Computed values

According to r2SCAN meta-GGA, Ti3SiC2 on GaN(0001) has an interface energy of -1.40 J/m^2.

According to r2SCAN meta-GGA, W2B on AlN(000-1) has an interface energy of 3.20 J/m^2.

According to r²SCAN+rVV10, P63/mmc TaS2(0001) on Fm-3m VN(100) has an ideal work of separation (W_sep) of 1.43 J/m^2, a shortest film–substrate distance of 2.52 Å and a work function difference (film minus the substrate) of 2.39 eV.

At the r²SCAN with HSE06 band edges level, the amorphous ZrO2/TaY interface (remark: a learned potential made the glass; doubtful) shows a p-SBH of 4.39 eV.

According to r²SCAN+rVV10 with HSE06 band edges, orthorhombic KAuO2 (011) contacted by tetragonal Y2BiO2 (101) (remark: this method failed a lab check: a barrier's change between two metals on one substrate) has an n-SBH of 0.48 eV and a p-SBH of 2.42 eV.

According to r²SCAN+rVV10, an Os (0001)/PbF2 (110) stack (remark: this method failed a lab check: a work of adhesion's change between two substrates) has a separation work of 0.81 J/m^2, a work of adhesion W_ad (at most 2γ_metal) of 0.81 J/m^2 and a contact angle of 141 deg.

According to r2SCAN meta-GGA, the amorphous HfSiO4/crystalline Hf interface, with 2 interfacial O atoms per nm² (remark: a learned potential made the glass; this method failed its lab check) has an EWF of 3.935 eV.

According to r²SCAN+rVV10 with HSE06 band edges, tetragonal BPO4 (100) contacted by trigonal Ta2C (0001) (remark: this method failed a lab check: a barrier's change between two metals on one substrate) has an n-SBH of 4.05 eV and a p-SBH of 5.58 eV.

According to r²SCAN+rVV10 with HSE06 band edges, monoclinic As2Se3 (010) contacted by tetragonal Nb5Te4 (100) (remark: this method failed a lab check: a barrier's change between two metals on one substrate) has an n-SBH of 0.62 eV and a p-SBH of 1.35 eV.

At the r²SCAN with HSE06 band edges level, ZnO (000-1) covered by Pd3Sn (remark: this method failed its lab check) shows an n-SBH of 0.58 eV and a p-SBH of 1.92 eV.

At the r²SCAN+rVV10 with HSE06 band edges level, TiO2 (100) (P42/mnm) contacted by fluorite-type NiSi2 (110) (remark: this method failed a lab check: a barrier's change between two metals on one substrate) shows an n-SBH of 0.47 eV and a p-SBH of 2.90 eV.

At the r²SCAN+rVV10 level, the tetragonal CuAlSe2 (101)/tetragonal Ba2HfS4 (110) interface shows an ideal work of separation (W_sep) of 0.66 J/m^2, a shortest film–substrate distance of 2.18 Å and an interfacial dipole shift of 0.27 eV.